Compound  Case  Method  Remark  Result
hydroxylated wurtzite ZnO(0001) surface at a bridging OH coverage of 5.6 nm⁻²  band of the bend of OH bonded to three Zn (the higher in wavenumber of 2 such; one mode per cell) at the reacting site after the step O-H* + MoO2Cl2 → O-MoO2Cl* + HCl, A_cell = 1.1 nm²  GGA-PBEsol  not checked against measurements; the slab has an unscreened polarization field; the product may have lower forms  infrared intensity (per cell, field normal to the surface) 0.1 km/mol
the reaction TaI4* → TaI3* + I* on Al-terminated Al3Ta(110)  -  optB88-vdW//rev-vdW-DF2  this method puts whole depositions too far uphill  reaction energy (each species adsorbed separately) -0.46 eV